Calculated properties

Q: What does r²SCAN+U give for SrYMgFeO6 (Pc, No. 7)?
A: The largest atomic moment is 2.69 μB, the magnetisation is 0.00 T and the lead of parallel spins over the best other order is -5 meV per magnetic atom.

Task: estimate the perturbation theory (r²SCAN) result for Ba2HfTe4 (Pbam) (temperature: 900, bands: hse06, carriers: electrons, doping: 19).
Answer: electronic permittivity, as AMSET was given it 7.8